| Compound | Space group | Functional | Result |
|---|---|---|---|
| LaMgGaTe4 | I-4 | DD-r2SCANH with spin-orbit coupling | calculated band gap 1.3 eV |
| ZnMnCrTe3 | P4mm | r2SCAN+rVV10 | volume 27 Å³/atom |
| Ti2MoC3 | Pnma | PBEsol+DMFT at 600 K with a fixed double counting, paramagnetic | paramagnet's gap by DMFT 0.0 eV; mass enhancement by DMFT 1.09; electronic heat capacity coefficient γ by DMFT, per formula unit 4.5 mJ/(mol K²); largest instantaneous local moment along one axis by DMFT 1.72 μB; paramagnet's largest lasting local moment along one axis by DMFT 0.06 μB |
| NaAgSiF6 | P21212 | r2SCAN | volume 14 Å³/atom |